crystal & space group & system & method & result & experimental value \\
\hline
Mo2AlGe2 & P4/mbm & - & r²SCAN & volumetric mass density 7.95 g/cm^3; energy relative to competing phases 307 meV per atom; cohesive energy 4.43 eV per atom; electronic density of states at the Fermi level N(E_F) 0.53 per eV per atom & - \\
Y₃Al & No. 221 & - & r²SCAN & volumetric mass density 4.43 g/cm^3; energy relative to competing phases 64 meV per atom; cohesive energy 4.18 eV per atom; electronic density of states at the Fermi level N(E_F) 0.79 per eV per atom & - \\
zircon-type yttrium orthovanadate & - & neutral O monovacancy (v(O)) & r2SCAN+rVV10 & change in net spin moment caused by a single vacancy 0.00 μ_B & - \\
SrIn₂Se₂ & No. 166 & - & r2SCAN+rVV10 & volumetric mass density 5.43 g/cm^3; energy relative to competing phases 63 meV per atom; cohesive energy 3.68 eV per atom & - \\
omeiite (OsAs₂) & No. 58 & - & r²SCAN & volumetric mass density 11.02 g/cm^3; energy relative to competing phases -186 meV per atom; cohesive energy 4.87 eV per atom & density = 11.191 g/cm³ (loellingite) \\
Mn3Si2O(PO4)6 & R-3 & - & r2SCAN+U & formation energy from the elements -2.40 eV per atom & - \\
Ag₂TiS₃ & No. 64 & - & HSE06 & calculated bandgap 0.96 eV & - \\
SrLa₂O₃S & No. 160 & - & r²SCAN & bulk modulus K 96 GPa & - \\